First-principles data

Crystal; Space group; Case; Theory; Remark; Result
hexagonal C2SiTi; P6_3mc; -; PBEsol; -; formation energy per atom -0.1 eV atom⁻¹
triclinic Na4O4Sn; P-1; +2% uniaxial deformation along [001], cell otherwise fixed; PBE0@PBE; -; theoretical smallest valence-to-conduction band gap at the same k-point 4.336 eV
tetragonal Al12MoTi2W; I4/mmm; at a pressure of 9 GPa; PBE; -; DOS near EF (about ±0.4 eV) 0.302 states/eV per atom
Cu2RhCoAl4; P4/mmm; -; PBE; doubtful; DOS near EF (about ±0.2 eV) 0.420 states/eV per atom